{"compound": "amorphous SiO2 at 4.1 OH per nm² with surface O-MoOF3* formed via O-H* + MoOF4 → O-MoOF3* + HF", "system": "H2 adsorbed, lateral cell area: 1.45 nm²", "method": "r2SCAN+rVV10", "remark": "not checked against measurements; one patch of a glass that a learned potential made; the slab has a lower form", "molecular adsorption energy (negative if bound) [eV]": -0.09}